fcc ScH2 by r²SCAN → ΔE (rutile) 264 meV per atom
fluorite-type LaH2 by r²SCAN → ΔE (rutile) 259 meV per atom
fcc YH2 by r²SCAN → ΔE (rutile) 284 meV per atom
alpha-Rh2As by r²SCAN → ΔE (rutile) 502 meV per atom
fluorite-type PtGa2 (space group Fm-3m) by r²SCAN → ΔE (rutile) 175 meV per atom
PdAl2 (space group Fm-3m) by r²SCAN → ΔE (rutile) 368 meV per atom
PbF2 (space group Fm-3m) by r²SCAN → ΔE (rutile) 95 meV per atom
NiSn2 (space group Fm-3m) by r²SCAN → ΔE (rutile) 75 meV per atom
fluorite-type NbH2 (space group Fm-3m) by r²SCAN → ΔE (rutile) 240 meV per atom
Sr2Rh (space group Fm-3m) by r²SCAN → ΔE (rutile) -12 meV per atom